First-principles data

isolated slab with 3 metal-atom layers built from bulk antipolar Pbca ZrO2 in the (100) orientation, indexed on a 10.1 × 5.3 × 5.1 Å cell, bare / r2SCAN+rVV10 (remark: not checked against measurements; it may have no barrier to the lower form; only metastable) / polar displacement of the cations relative to the anions in the film's middle (in-plane magnitude): 0.118 Å / polar displacement of the cations relative to the anions in the film's middle (out-of-plane magnitude): 0.022 Å
m-HfO2 (010) slab in vacuum (P21/c, 6 cation layers), with 1 × (3 O replaced by 2 N) on each face per 26 Å² cell / r2SCAN+rVV10 (remark: not checked against measurements) / polar displacement of the cations relative to the anions in the film's middle (in-plane magnitude): 0.041 Å / polar displacement of the cations relative to the anions in the film's middle (out-of-plane magnitude): 0.000 Å
isolated slab with 5 metal-atom layers built from bulk P42/nmc Hf0.5Zr0.5O2 in the (101) orientation, indexed on a 3.6 × 3.6 × 5.2 Å cell, Hf and Zr in alternate planes, with 3 NH3 taken up on each face per 45 Å² cell / r2SCAN+rVV10 (remark: not checked against measurements; it may have no barrier to the lower form; only metastable) / polar displacement of the cations relative to the anions in the film's middle (in-plane magnitude): 0.028 Å / polar displacement of the cations relative to the anions in the film's middle (out-of-plane magnitude): 0.002 Å
freestanding (110)-oriented rutile TiO2 (P42/mnm) film 3 cation layers thick, bare / r2SCAN+rVV10 (remark: not checked against measurements) / polar displacement of the cations relative to the anions in the film's middle (in-plane magnitude): 0.069 Å / polar displacement of the cations relative to the anions in the film's middle (out-of-plane magnitude): 0.000 Å